When an ordered monolayer of the sulfonic acid C12H26O3S (R-SO3H → RSO3* + H*, R = dodecyl, H* on a surface anion) on pristine GaN(10-10) (4.06 molecules per nm², 2 per cell) is calculated with rev-vdW-DF2 (remark: this kind of calculation missed its lab check), the film thickness from the topmost atom of the uncoated substrate to the topmost atom of the monolayer, ignoring hydrogen is 13.8 angstrom. We ran HSE06 on r²SCAN geometries on an O atom (bonded to 1 In and 2 Ga at 1.82 to 2.10 Å) in amorphous In-Ga-Zn oxide (In:Ga:Zn = 2:3:1) (defect-free, quenched sample 7) (remark: such values missed their lab check; a learned potential made the glass) and found that its ¹⁷O NMR quadrupolar coupling parameter C_Q is 5.40 MHz. We ran r²SCAN on missing O atom with F added, near the boundary of amorphous ZrO2 on amorphous Al2O3 (0.9 Å into the amorphous Al2O3 from interface 1) (remark: one site in one model; includes a wider rearrangement of the stack; not checked against measurements) and found that its dissociation energy for release of a free F atom, defect charge q = +1 in both initial and final states is 7.18 eV, its dissociation energy for release of a free F atom, defect charge q = 0 in both initial and final states is 6.31 eV and its energy released on binding a free F atom, with the Fermi level at the conduction-band minimum of amorphous ZrO2 is 6.31 eV. We ran ωB97M-V//r²SCAN+rVV10 on the reaction In* + NMe3(g) → In(NMe3)* at a top In atom (originally bonded to 6 F) on InF3(01-12) slab (1.17 nm² cell) (remark: not checked against measurements; a state may be metastable) and found that its reaction energy of ligand uptake is -1.20 eV.